- HfCrRuAl (F-43m), (111) plane strained biaxially by +2.4%: DFT (r2SCAN) largest local magnetic moment (spin contribution) 3.251 μB, E(ε) − E(0) 19.67 meV atom⁻¹, ⟨σ∥⟩ (tension positive) 8.141 GPa
- CsK2RhO2 (I4/mmm): DFT (r2SCAN) largest local magnetic moment (spin contribution) 1.394 μB